A neutral N vacancy in TiAlN2 [I41/amd] (an ordered alloy) was studied in RPBE on r2SCAN geometries (remark: not checked against measurements), where its formation energy relative to N2 equals 3.10 eV.
the gas-phase reaction BH2(OEt) → BH(OEt) + H was studied in CCSD(T)//PBE0-D3(BJ) (remark: not checked against measurements), where its BDE at 298 K equals 435.0 kJ mol⁻¹.
Within PBEsol, Si-doped wurtzite AlN with Si on 12.5% of cation sites and charge-compensating vacancies on 4.17% of cation sites (zero external stress, random alloy modelled by one Al40Si6N48 SQS) (remark: the same calculation in r2SCAN+rVV10 missed its lab check) is found to have a kt^2 of 7.9 %.
Within r2SCAN on r2SCAN+rVV10 geometries, a Hf atom (in C6H16HfN2; bonded to 2 N, and to 3 O of the surface) of reacted Hf(NEtMe)4 (split into C6H16HfN2 (on O and Si) and 2 × C3H8N (on Si)) on dried amorphous SiO2, with strained, exposed Si and 1.4 free OH per nm² (coverage 0.69 per nm²) (remark: one small patch, and a learned potential made the glass; the surface is metastable, as it has a lower form; other products may be lower) is found to have a net Bader charge of the hafnium atom in the ground state of 2.51 e, a Q_Bader of Hf (final state, incl. core-hole charge) of 2.60 e and a number of electrons gained by the adsorbate on core-hole formation from Bader analysis, which overestimates the charge transfer of 0.44.
A freestanding 1.76 nm (111) film of Rh [No. 225] (8-layer slab at 300 K, current in the [10-1] direction) was studied in PBEsol + non-self-consistent spin-orbit coupling on rescaled r2SCAN geometries (remark: not checked against measurements; the relaxation wasn't fully converged; functionals differ widely on its moments), where its G_ball/W (ΔEF = -0.2 eV) equals 45.6 G₀/nm, its G_ball/W (ΔEF = -0.1 eV) equals 41.5 G₀/nm, its G_ball/W (ΔEF = +0.1 eV) equals 41.5 G₀/nm and its G_ball/W (ΔEF = +0.2 eV) equals 40.9 G₀/nm.
InNbS2 [No. 187] (relaxed using the r2SCAN functional) was studied in LAK, where its average Fermi velocity equals 5.15 ×10⁵ m/s.
Within HISS, N-doped amorphous In-Ga-O (one N_O, In:Ga = 1:2) (on a threefold-coordinated O site with Ga neighbors at 1.88, 1.91 and 1.95 Å in the pristine host) (remark: a learned potential made the glass; not checked against measurements, and a related check on crystals missed; a single hole may be bound too weakly; one site in one model) is found to have an effective correlation energy U_eff of 0.46 eV.
A Ga atom (with a share of the trapped electrons; neighbours O at 1.89, 1.89 and 1.99 Å; nearest metal Zn at 2.50 Å; 1.43 Å from the defect) at an O vacancy holding one H (charge -1; as H on metal; the missing O was bonded to 2 Ga and 1 Zn; nearest metals Zn at 1.4 Å, Ga at 1.4 Å, Ga at 2.0 Å, Zn at 3.4 Å and Zn at 3.7 Å) in non-crystalline InGaZnO4 formed by cooling at 3 kelvin per picosecond was studied in r2SCAN ΔSCF (remark: not checked against measurements; a learned potential made the glass; it may ionize in a larger cell; metals trap two of the electrons, and in HSE06 such forms are almost never as stable as charge +1; without the cell's charged background, about 0.2 eV higher per unit of positive charge), where its Ga 2p BE shift vs. mean Ga BE of the defect-free film equals -0.83 eV.
Within rev-vdW-DF2, interstitial F at the coincidence interface of C54 TiSi2(001) with two sheets of graphene (one solute atom per 0.59 nm², matched at 1:4 surface cells, rotated by 0.1°, graphene strained by -2.8% and -3.4%, with a the shortest axis and c the longest) (remark: the same calculation in r2SCAN missed its lab check; an idealized interface, with no sites tried inside the graphene) is found to have a change in Griffith work of interfacial separation per solute atom (Rice-Wang, negative if embrittling), solute on the TiSi2 fracture surface of -0.93 eV.
Within optB88-vdW//rev-vdW-DF2, CHC adlayer on the Al-terminated Al3Ti (110) facet (in-plane cell area 1.4 nm²) (remark: not checked against measurements; the surface itself rearranges; lies above a mixture of thinner and denser layers in rev-vdW-DF2) is found to have an E_f per adsorbate at 2.9 nm⁻² (average, referenced to CH4(g) and H2(g)) of 2.92 eV.
SiH2Cl adsorbed on Si-terminated tetragonal MoSi2(112) precovered with 16.9 Si per nm² (1.24 nm² cell) was studied in rev-vdW-DF2 (remark: this method missed its lab check on clean surfaces; the surface itself rearranges; the layer rearranges into a lower form than its reference; the layer has a lower arrangement that the search missed), where its formation energy relative to SiH4(g), HCl(g) and H2(g) equals -1.72 eV.
Within PBEsol, rutile TiO2 ((110) film at 0% biaxial strain, space group I212121) (remark: not checked against measurements; its symmetry isn't settled) is found to have a strain energy relative to the unstrained cell of 0.0 meV per formula unit and an average in-plane normal stress (positive in tension) of 0.0 GPa.
Within r2SCAN on HSE06 geometries, Mg_Si-V_C in 4H-SiC (4H polytype, charge -1, spin 1/2, on the hexagonal site of C and the quasi-cubic site of Si, about Cs symmetry, nucleus: Si with 4 C at 1.88 to 1.89 Å, 6.26 Å from the atom with the most spin, mean of 2 alike) is found to have a net spin within the atom's Voronoi cell of 0.010 electrons.
Within r2SCAN+rVV10, wurtzite ZnO with In on 12.5% of the cation sites and compensating vacancies on 6.25% of the cation sites (stress-free, one quasi-random Zn39In6O48 cell) (remark: not checked against measurements) is found to have an open-circuit LA velocity along c, vL^D of 5.45 km s⁻¹.
Cl at the Σ11 (113)[1-10] symmetric tilt grain boundary in fcc Ir (substituting for Ir, 2.72 solute atoms per nm²) was studied in PBEsol + spin-orbit coupling + Landauer transport (remark: the same calculation in r2SCAN missed its lab check on pure metals' clean boundaries; may not be converged), where its solute-induced increase in specific grain boundary resistance equals 0.145 fΩ m², its specific resistance equals 0.473 fΩ m², its mean electron reflectivity equals 47.8 % and its ballistic Landauer conductance per unit area equals 1.011 ×10¹⁵ S/m².
Within ωB97M-V//ωB97X-D3(BJ), the gas-phase dissociation GaF3(NHMe2)⁻ (in loosely held pieces) → GaF2(NHMe2)⁻ (as loosely held pieces) + F (remark: not checked against measurements) is found to have a dissociation energy at 0 K of 3.91 eV.